compound & symmetry & case & theory & remark & result \\
\hline
ZnAgY$_4$ & P4/mmm & - & HSE06 hybrid DFT & - & computed E$_g$ 0.00 eV \\
stannite-type HgCu$_2$SiTe$_4$ & - & lead at the mercury position, substitution level 1/4 & DFT (PBEsol) & - & computed gap between the highest occupied and lowest unoccupied levels 0.000 eV \\
CoNb$_8$ & I4/mmm & (100) face, t$_{film}$ = 14.4 Å & HSE06 hybrid DFT & - & computed E$_g$ 0.00 eV \\
Co$_4$ScSb$_2$ & P4$_2$/mnm & - & MACE-MPA-0 (machine-learned potential) & - & enthalpy of formation -0.19 eV atom⁻¹ \\
CaSrNI & P6$_3$mc & tellurium at the iodine position, substitution level 1/8 & HSE06 hybrid DFT & doubtful: a missing or small moment may come from starting with too little spin, or none & computed largest spacing between adjacent energy levels near the Fermi level 2.820 eV; M$_{tot}$ per cell 0.000 Bohr magnetons; largest on-site spin moment 0.000 Bohr magnetons \\
SbSeCl & - & iodine at the selenium position in a sheet, substitution level 1/10 & DFT (PBEsol) & doubtful & ΔE$_{sub}$ 0.36 eV \\
ordered In0.5Ga0.25Al0.25Sb & P-4m2, no. 115 & Cd_{In} defect (site 2 of 3), sublattice concentration 1/8 & r2SCAN meta-GGA & - & computed largest spacing between adjacent energy levels near the Fermi level 0.315 eV; computed gap between the highest occupied and lowest unoccupied levels 0.000 eV \\
copper zinc germanium sulfide & C2 & - & HSE06 hybrid DFT & - & m$_h$* (harmonic average over directions) 0.461 m_e \\
Hf$_5$S$_5$Se$_3$Te$_2$ & Cm & nanosheet, 2L & optPBE-vdW & doubtful & EA 5.07 eV \\
Al$_2$Pt$_3$Mg$_3$ & P6$_3$/mcm & indium at the magnesium position, substitution level 1/12 & PET-OMat-S (machine-learned potential) & - & ΔE$_{sub}$ 0.43 eV \\
Zn$_3$RuCa$_2$ & R$\bar{3}$m & sodium at the calcium position, substitution level 1/8 & r2SCAN meta-GGA & - & ΔE$_{sub}$ 0.65 eV \\
Ga$_3$In$_2$PAs$_4$ & Cm & neutral vacant gallium site (next to 2 As and 2 P), 30-atom supercell, referenced to the pure elements & r²SCAN+D3(BJ)-ATM & doubtful & E$_{form}$ 3.97 eV \\
CdAg$_2$SiS$_2$Se$_2$ & C2 & arsenic at the selenium position, substitution level 1/8 & r2SCAN meta-GGA & - & ΔE$_{sub}$ 1.55 eV \\
MnSbO$_4$ & P2/c & - & HLE17 & - & total magnetic moment per atom 0.67 μB/atom \\
Sc3Ru2PdIn3 & P-62m & (10-10) surface, 13.2 Å film & DFT (PBEsol) & - & computed E$_g$ 0.00 eV \\
diniobium carbide & P$\bar{3}$m1 & - & HSE06 hybrid DFT & - & D(E) averaged from about 0.4 eV below to about 0.4 eV above E$_F$ 0.263 states/eV per atom \\
MnRh6SiAs3 & P-6m2 & neutral missing rhodium atom (v_Rh) (4-fold site), simulation box of 33 atoms & r²SCAN+rVV10 & - & D(E) averaged from about 0.4 eV below to about 0.4 eV above E$_F$ 0.444 states/eV per atom; spin polarisation near the Fermi level -5.58 %; M$_{tot}$ per cell 13.62 Bohr magnetons; largest on-site spin moment 4.495 Bohr magnetons \\
AlMoSb & - & film, in (100) orientation,, about 9 Å thick, with gallium in place of the outermost aluminum & r2SCAN meta-GGA & - & D(E) averaged from about 0.2 eV below to about 0.2 eV above E$_F$ 0.695 states/eV per atom \\
Au$_2$NiMg$_4$ & R$\bar{3}$m & (10$\bar{1}$0) face, t$_{film}$ = 5.2 Å & HSEsol & - & E$_{vac}$ − E$_F$ 3.75 eV \\
InPd$_6$Ti & P4/mmm & niobium at the titanium position, substitution level 1/4 & HSE06 hybrid DFT & - & ΔE$_{sub}$ 0.54 eV \\
LaNi2In & Pmma & - & DFT (PBEsol) & - & volume 18.7 A^3/atom \\
Y$_2$MgBaO$_5$ & Immm & (100) face, t$_{film}$ = 5.6 Å & mBEEF & doubtful: it includes the strain energy of another functional's geometry & E$_{surf}$ 1.31 J/m² \\
CaCs$_2$F$_4$ & I4/mmm & rubidium at the cesium position, substitution level 1/10 & DFT (PBEsol) & - & ΔE$_{sub}$ 0.12 eV \\
SnIn$_2$CuAu$_2$ & R3m & neutral oxygen interstitial defect, 24-atom simulation cell & BEEF-vdW & - & D(E) averaged from about 0.4 eV below to about 0.4 eV above E$_F$ 0.359 states/eV per atom \\
W$_2$Se$_3$Te & Pmm2 & neutral selenium interstitial, 24-atom supercell, referenced to the pure elements & rVV10 & - & E$_{form}$ 2.93 eV \\
HgCd$_2$S$_2$Se & Imm2 & (010) face, t$_{film}$ = 6.3 Å & HSE06 hybrid DFT & - & EA 4.03 eV \\
Cd$_5$Au$_3$ & C2/c & - & optPBE-vdW & - & D(E) averaged from about 0.4 eV below to about 0.4 eV above E$_F$ 0.258 states/eV per atom \\
Al$_2$NiTi$_6$ & P$\bar{6}$2m & neutral vacant titanium site (14-fold site), 27-atom supercell, referenced to the pure elements & r²SCAN+rVV10 & doubtful: it includes the strain energy of another functional's geometry & E$_{form}$ 3.14 eV \\
lithium thioindate & Pna2$_1$ & (100) face, t$_{film}$ = 3.4 Å & MVS & - & E$_{vac}$ − E$_{VBM}$ 6.52 eV \\
half-Heusler PtTiGe & - & chromium at the titanium position, x_Cr = 12.5% & HSE06 hybrid DFT & - & computed largest spacing between adjacent energy levels near the Fermi level 0.723 eV; computed gap between the highest occupied and lowest unoccupied levels 0.723 eV; M$_{tot}$ per cell 2 Bohr magnetons; largest on-site spin moment 3.234 Bohr magnetons \\
InSiTe$_3$ & - & germanium at the indium position in a sheet, substitution level 1/6 & DFT (PBEsol) & doubtful & M$_{tot}$ per cell 0.498 Bohr magnetons; largest on-site spin moment 0.044 Bohr magnetons \\
ZnPd$_8$Mg$_2$ & P4/mmm & gold at the magnesium position, x_Au = 12.5% & r2SCAN meta-GGA & - & length of lattice vector a 3.968 Å; unit-cell edge length c 10.87 Å; average distance from the impurity site to the 12 nearest atoms 2.801 Å; atomic volume change ΔΩ/Ω$_0$ 0.192 % \\